Calculated properties

Within r²SCAN, an O atom (bonded to 3 In and 1 Zn; 3.67 Å from the defect) at an O vacancy (charge +2; the missing O was bonded to 3 In and 1 Zn; nearest metals In at 2.2 Å, Zn at 2.3 Å, In at 2.4 Å, In at 2.6 Å and Ga at 3.1 Å) in amorphous InGaZnO4 (remark: such values missed their lab check; a learned potential made the glass) is found to have a ¹⁷O NMR quadrupolar coupling parameter C_Q of 2.88 MHz and a quadrupole asymmetry parameter η of 0.43.